First-principles data

Q: What does HSE06-D3(BJ)//r2SCAN+rVV10 with a ωB97M-V cluster correction give for the etch step (*Si)(*SiH)2SiF + H2O(g) → (*Si)(*SiH)SiF(OH) + *SiH2 (H2O breaking the Si-Si chain bond) on H-covered Si(110) with one adatom bound to each topmost Si (supercell cross-section 1.25 nm²) (remark: r2SCAN+rVV10 missed its lab check on barriers)?
A: The activation barrier (from the adsorbed state) is 2.01 eV, the transition-state energy (relative to the separated reactants) is 1.80 eV and the reverse barrier is 1.88 eV.

Q: What does HSE06-D3(BJ)//r2SCAN+rVV10 give for the reaction OH* + EtOH → OEt* + H2O (EtOH = ethanol) on amorphous SiO2 with 4.1 OH per 100 Å² of surface (simulation cell cross-section 1.45 nm²) (remark: r2SCAN+rVV10 missed its lab check on barriers; a higher saddle may lie on the way; one patch of a glass that a learned potential made; the saddle covers only part of the step; the slab has a lower form)?
A: The activation barrier (from the adsorbed state) is 1.50 eV and the transition-state energy (relative to the separated reactants) is 0.49 eV.